First-principles data

Formula & Symmetry & Case & Functional & Calculated band-gap energy [eV] \\
\hline
AuAgCl$_6$ & P312 & (0001) in-plane biaxial strain of +2.25%, no out-of-plane cell relaxation & SCAN+rVV10 & 0.6 \\